First-principles data

PbPtO4 [P21/m] by hybrid DFT (HSE06) -> calculated minimum direct band gap 1.91 eV, volumetric mass density 9.84 g cm⁻³